{"compound": "monoclinic InB5N4As2", "space_group": "Cm", "system": "neutral vacancy on the B sublattice (VB) (site 2 of 5), 36-atom cell, μi = μi(pure element)", "method": "PBEsol", "remark": "doubtful: this method may have relaxed the cell to another structure than the given one", "energy of formation [eV]": -0.8}
{"compound": "SrAg2InGa", "space_group": "Imm2", "method": "r²SCAN", "mean atomic volume [Å³ per atom]": 24}
{"compound": "rhombohedral V2ZnN(11-20) surface", "space_group": "R-3m", "system": "t_film = 4.3 Å", "method": "PBEsol", "DOS near EF (about ±0.2 eV) [states/eV per atom]": 0.816}
{"compound": "monoclinic Ba2WO3F4", "space_group": "Cc", "system": "As atom occupying an O lattice site (AsO) (site 3 of 3), 1 of 12 replaced", "method": "r²SCAN", "computed widest band gap in the vicinity of the Fermi level [eV]": 1.358, "computed ε(lowest unoccupied) − ε(highest occupied) [eV]": 1.358}
{"compound": "MgCd6HgTe8", "space_group": "P1", "system": "neutral Cd vacancy (site 2 of 6), 32-atom cell, from the pure elements", "method": "r²SCAN", "energy of formation [eV]": 3.0}
{"compound": "AgCu4", "space_group": "P4/mmm", "system": "(110) surface, 7.6 Å film", "method": "HSE06", "work function [eV]": 4.3}
{"compound": "rhombohedral Co4PtNi3", "space_group": "R3m", "method": "PBEsol", "a-axis length [Å]": 2.531, "unit-cell parameter c [Å]": 48.58, "mass density [g/cm³]": 11.22, "mean NN distance [Å]": 2.446, "shortest interatomic distance d_min [Å]": 2.422}
{"compound": "tetragonal Ca2AsH", "space_group": "P4/nmm", "method": "PBEsol", "enthalpy of formation [eV/atom]": -1.0}
{"compound": "monoclinic Nb3WS8", "space_group": "Cm", "system": "neutral vacancy on the S sublattice (VS) (site 7 of 8), 36-atom cell, μi = μi(pure element)", "method": "r2SCAN-L", "remark": "doubtful: it includes the strain energy of another functional's geometry", "energy of formation [eV]": 2.3}
{"compound": "rhombohedral Pt3Ag(11-20) surface", "space_group": "R-3m", "system": "t_film = 6.9 Å", "method": "HISS", "work function [eV]": 4.7}
{"compound": "monoclinic Pt3TiTeSe7", "space_group": "Cm", "system": "isolated sheet, 2-layer stack", "method": "HSE06+D3(BJ)", "remark": "doubtful", "E_vac − E_CBM [eV]": 5.1}
{"compound": "tetragonal HfRuPdGa", "space_group": "I-4m2", "system": "neutral Ga-on-Pd antisite defect (GaPd), 32-atom cell, μi = μi(pure element)", "method": "PET-MAD-S 1.6 (machine-learned potential)", "energy of formation [eV]": 1.9}
{"compound": "orthorhombic La3RhO7", "space_group": "Cmcm", "method": "MACE-MPA-0 (machine-learned potential)", "bulk modulus B [GPa]": 105}
{"compound": "hexagonal SrTa4O11", "space_group": "P6_322", "system": "Ca atom occupying a Ta lattice site (CaTa) (site 2 of 2), 1 of 8 replaced", "method": "MS0", "total spin magnetic moment of the cell [Bohr magnetons]": 3.004, "maximum spin magnetic moment on a single atom [Bohr magnetons]": 0.441}
{"compound": "hexagonal Ti4AlSnC2(11-20) surface", "space_group": "P-6m2", "system": "t_film = 4.6 Å", "method": "HSE12s", "remark": "doubtful: it includes the strain energy of another functional's geometry", "surface energy [J/m2]": 2.5}
{"compound": "trigonal TaNbAgS4", "space_group": "P3m1", "system": "isolated sheet, 2-layer stack", "method": "r2SCAN+D3(BJ)", "remark": "doubtful", "work function [eV]": 6.0}